Calculated properties

Task: estimate the r²SCAN result for a Zn atom (bonded to 4 O; 2.76 Å from the defect) at an O vacancy (charge +2; the missing O was bonded to 4 Zn; nearest metals Zn at 2.1 Å, Zn at 2.6 Å, Zn at 2.7 Å, Zn at 2.8 Å and Zn at 3.4 Å) in amorphous Ga-Zn oxide (Ga:Zn = 1:5) (remark: not checked against measurements; a learned potential made the glass; without the cell's charged background, about 0.2 eV higher per unit of positive charge; with the core hole its sign may differ).
Answer: ΔEB(Zn 1s, initial state) with respect to the pristine-film Zn average 0.39 eV and Zn 1s binding energy shift without final-state effects, relative to the same atom in the absence of the defect 0.69 eV